Computed values

According to DFT-PBEsol, Ga8 P7 Sb1 in I-42m has a m_e* of 0.15 m_e.
At the DFT-r2SCAN level, CuGa2PS2 in I-4m2 (+4.5% uniaxial strain along [001]) shows a m_e* of 0.17 m_e.
According to rVV10, C2H6Hg in P21/c has a m_e* of 0.89 m_e.
At the rVV10 level, C1 Se2 in P42/mnm (remark: doubtful) shows a m_e* of 0.79 m_e.
At the TASK level, SiHF3 in P63 (at 8 GPa) (remark: doubtful) shows a m_e* of 2.74 m_e.
At the DFT-PBEsol level, Cd2ZnWO6 in P21/c (+1.5% shear strain between [001] and [010]) (remark: doubtful) shows a m_e* of 0.69 m_e.
At the DFT-PBEsol level, Al5 As1 Ga3 P7 in R3m ((0001)-plane biaxial strain: +0.75%) shows a m_e* of 0.36 m_e.
According to optB88-vdW, As1 Bi1 Te3 in P21/m has a m_e* of 0.12 m_e.
At the WC level, Au3 Nb1 Se1 Te3 in R3m shows a m_e* of 0.51 m_e.
At the r²SCAN+D3(BJ) level, Hf1 Pt1 S4 in C2/m shows a m_e* of 0.40 m_e.
According to DFT-PBEsol, Ag3NbS3Se in R3m has a m_e* of 1.29 m_e.
According to DFT-r2SCAN, Li2 Mg1 S4 Si1 in I-42m has a m_e* of 0.52 m_e.
According to DFT-PBEsol, K2PbMo2O8 in R-3m (on the lattice of Tl2PbMo2O8) (remark: doubtful) has a m_e* of 1.55 m_e.
According to DFT-r2SCAN, MgCdZn2S4 in R3m (+0.75% biaxial strain in the (0001) plane) has a m_e* of 0.20 m_e.
According to AM05, Al2 As2 Ga3 N3 in C2 ((001)-plane biaxial strain: +3%) has a m_e* of 0.11 m_e.
At the LMBJ level, P2-type NaCoO2 (shear strain of +3% between the [1-100] and [0001] directions) (remark: doubtful) shows a m_e* of 1.95 m_e.
At the DFT-HSE06 level, Ca2HFBr2 in P-4m2 shows a m_e* of 0.55 m_e.
At the SCAN level, Be2 S3 Zn1 in Cc shows a m_e* of 0.39 m_e.
At the DFT-r2SCAN level, Cd2 Ge3 O8 in C2/m (-1.2% [100] uniaxial strain) shows a m_e* of 0.26 m_e.
According to HSE03, Ag1 Al1 In4 Se8 in P-42m has a m_e* of 0.16 m_e.
At the rev-vdW-DF2 level, Ga5Al3Te3Se5 in P3m1 (at 1 GPa) (remark: doubtful) shows a m_e* of 0.38 m_e.
At the DFT-PBEsol level, Ge1 Hg1 Se4 Sr1 in Ama2 shows a m_e* of 0.45 m_e.
At the r²SCAN+D3(BJ) level, C4H6N4O3S2 in P-1 (-1.5% biaxial strain in the (100) plane, other dimensions held) (remark: doubtful) shows a m_e* of 2.99 m_e.
At the DFT-PBEsol level, Ca2 S1 Sb2 Sr2 in I4/mmm shows a m_e* of 0.24 m_e.